Task: estimate the RPA+rSE@PBEsol//r²SCAN+rVV10 result for SiCl4 adsorbed on Si(111), with one CH3 on each top Si atom (coverage 0.87 per nm², intact) (remark: not checked against measurements).
Answer: E_ad (negative values indicate attraction to the surface) -0.29 eV